DFT results

Compound, Symmetry, System, Method, Result
C7TiZr6, "R-3m, no. 166", -, r2SCAN, density of states within about 0.4 eV of the Fermi level 0.144 states/eV per atom
CHfRu3, "Pm-3m, no. 221", "neutral C vacancy (V_C), supercell of 40 atoms", r²SCAN+SOC, density of states within about 0.4 eV of the Fermi level 0.403 states/eV per atom
FeIr3Zn2, "Cmmm, no. 65", -, PBEsol, density of states within about 0.4 eV of the Fermi level 0.647 states/eV per atom; spin polarisation near the Fermi level 27.03 %; shear modulus (Hill average) 95.80 GPa; Young's modulus (Hill average) 254.6 GPa; largest spin moment on one atom 2.999 μB; Poisson's ratio (Hill average) 0.329
HfOZr, "Cmmm, no. 65", -, r²SCAN+D3(BJ)-ATM, density of states within about 0.4 eV of the Fermi level 0.465 states/eV per atom; energy of mixing from Zr2O and Hf2O in the P42/mnm structure 1.174 meV/atom
Al2Ca3Pt7, "C2/m, no. 12", "neutral Ca vacancy (V_Ca) (20-fold site), supercell of 36 atoms", OFR2, density of states within about 0.4 eV of the Fermi level 0.448 states/eV per atom
Zr2NiZn3, P63/mmc, "Ta substituting for Zr, 1 in 12", HSE06, density of states within about 0.4 eV of the Fermi level 0.612 states/eV per atom
Hf2TiPt9, P4/mmm, "neutral Pt-on-Hf antisite, 48-atom cell", r²SCAN+D3(BJ)-ATM+SOC, density of states within about 0.4 eV of the Fermi level 0.398 states/eV per atom
Al3TiZr2, "P63/mmc, no. 194", "neutral antisite Al on the Ti sublattice (Al_Ti), supercell of 36 atoms", r2SCAN, density of states within about 0.4 eV of the Fermi level 0.726 states/eV per atom
Ag4CuMg5, "P4/mmm, no. 123", "neutral Ag vacancy (V_Ag) (8-fold site), supercell of 40 atoms", BEEF-vdW, density of states within about 0.4 eV of the Fermi level 0.296 states/eV per atom
Ir4Mg3Zr, "P4/mmm, no. 123", "neutral antisite Mg on the Ir sublattice (Mg_Ir), supercell of 32 atoms", r²SCAN+SOC, density of states within about 0.4 eV of the Fermi level 0.329 states/eV per atom
Y2Sc2Ge2N, I4/mmm, "neutral C interstitial, 35-atom cell", r²SCAN+SOC, density of states within about 0.4 eV of the Fermi level 0.477 states/eV per atom
CN7V2W6, "P3m1, no. 156", -, r²SCAN-L, density of states within about 0.4 eV of the Fermi level 0.459 states/eV per atom
Nb5TaW, "Cm, no. 8", -, PBEsol, density of states within about 0.4 eV of the Fermi level 1.201 states/eV per atom; energy of mixing from Ta6W and Nb6W in the C2/m structure 2.483 meV/atom
Hf2Te8TiZr, -, "neutral Te vacancy (V_Te) (next to 2 Hf and 1 Ti) in a sheet, supercell of 36 atoms", HSE06, density of states within about 0.4 eV of the Fermi level 0.323 states/eV per atom
Y2IrSi, C2, "Au substituting for Ir, 1 in 7", r²SCAN+SOC, density of states within about 0.4 eV of the Fermi level 0.696 states/eV per atom
Pt3Se5Te3Zr, "P3m1, no. 156", "Br-for-Se substitution (Br_Se) (site 5 of 5), 1/15 substitution", HISS, density of states within about 0.4 eV of the Fermi level 0.273 states/eV per atom
AlH6Nd, "R-3m, no. 166", -, PBEsol, density of states within about 0.4 eV of the Fermi level 0.678 states/eV per atom; spin polarisation near the Fermi level 99.99 %; largest spin moment on one atom 2.851 μB
Mg2Pd5Y, "I4/mmm, no. 139", -, HSE06, density of states within about 0.4 eV of the Fermi level 0.265 states/eV per atom
Al2Cu3Ni3, "P3m1, no. 156", -, revTPSS, density of states within about 0.4 eV of the Fermi level 0.733 states/eV per atom; spin polarisation near the Fermi level -38.42 %; largest spin moment on one atom 0.687 μB
CGeSi3, "Cm, no. 8", "neutral C vacancy (V_C) (next to 1 Ge and 3 Si), supercell of 40 atoms", r2SCAN, density of states within about 0.4 eV of the Fermi level 0.138 states/eV per atom
Ti2TaNbC4, I4/mmm, "neutral Ti vacancy, 32-atom cell", r²SCAN+SOC, density of states within about 0.4 eV of the Fermi level 0.258 states/eV per atom
AgAuCaY, "F-43m, no. 216", "Cd-for-Au substitution (Cd_Au), 1/8 substitution", MS-PBEl, density of states within about 0.4 eV of the Fermi level 0.651 states/eV per atom
MnGa3, P42/mnm, "neutral Ga vacancy (8-fold site), 32-atom cell", PBEsol, density of states within about 0.4 eV of the Fermi level 0.431 states/eV per atom; spin polarisation near the Fermi level -4.14 %; net spin moment of the cell 3.395 μB; largest spin moment on one atom 1.004 μB
AsGa2In2N3, "P3m1, no. 156", "Ge-for-As substitution (Ge_As), 1/4 substitution", optPBE-vdW, density of states within about 0.4 eV of the Fermi level 0.103 states/eV per atom